Calculated properties

crystal & system & method & remark & energy of the initial state relative to the neutral passivated site alone and H2O in the gas [eV] & energy of the transition state relative to the neutral passivated site alone and H2O in the gas [eV] & energy of the final state relative to the neutral passivated site alone and H2O in the gas [eV] \\
\hline
SiO$_2$ on biaxially strained Si$_{0.5}$Ge$_{0.5}$(001) (in-plane lattice constant of Si) & Si dangling bond (backed by two Si and one Ge, a centre of the Pb family) near the interface, 0.9 Å into the Si0.5Ge0.5 from interface 1, total charge 0, reaction: Si-Cl + H2O → Si-OH + HCl & HSE06 & one path at one site in one model; not checked against measurements & 0.35 & 0.99 & 0.80 \\